Compound & Symmetry & Method & Remark & E_form [eV/atom] \\
\hline
Zn2SnSiP4 & I-4 & r2SCAN+D3(BJ)-ATM & - & -0.3 \\
ζ-V4C3 & - & vdW-DF2 & doubtful: it includes the strain energy of another functional's geometry & -0.5 \\
Rh2ZnB2 & I4/mmm & DFT-LDA & - & -0.3 \\
TlGa3Al2Sb6 & P3m1 & SevenNet-0 (machine-learned potential) & - & -0.1 \\